compound, space group, case, functional, elastic strain energy per atom under a tensile strain of 18% [meV per atom], elastic strain energy per atom under a tensile strain of 21% [meV per atom], elastic strain energy per atom under a tensile strain of 24% [meV per atom], elastic strain energy per atom under a tensile strain of 27% [meV per atom]
hexagonal WC, No. 187, "WC-type structure, in uniaxial strain normal to (10-10), lateral lattice held", r²SCAN, 542.1, 688.6, 835.7, 977.3